Task: estimate the B3LYP-D4/C-PCM with no outer waters result for aqueous [TiO(NH3)(H2O)4]²⁺ (octahedral, singlet).
Answer: length of the Ti–ammine bond 2.162 Å, Ti–O bond length for the oxo ligand 1.620 Å, shortest Ti–O(water) distance 2.059 Å and maximum Ti–O(water) bond length 2.323 Å